Simulation summary

Compound	Case	Theory	Result
4H-SiC	Rh-for-Si substitution, 4H polytype, charge 0, spin 1/2, on the hexagonal site of Si, about Cs symmetry, nucleus: C with 3 Si at 1.84 to 1.85 Å and 1 Rh at 2.06 Å, 2.06 Å from the atom with the most spin	DFT-HSE06	¹³C isotropic hyperfine parameter a_iso 48.0 MHz; b(¹³C) (where A∥ = a + 2b) 17.1 MHz; net unpaired spin inside the atomic Voronoi polyhedron 0.187 electrons; l = 0 projected spin population in the atom's PAW sphere 0.009 electrons; p contribution to the site's PAW-sphere spin magnetisation 0.091 electrons
diamond (C)	Os at a substitutional site, charge -1, spin 1/2, about C3v symmetry, nucleus: C with 4 C at 1.52 to 1.55 Å, 4.03 Å from the atom with the most spin, mean of 3 alike	DD-PBE0 on HSE06 geometries	¹³C isotropic hyperfine parameter a_iso 24.5 MHz; b(¹³C) (where A∥ = a + 2b) 1.36 MHz; net unpaired spin inside the atomic Voronoi polyhedron 0.013 electrons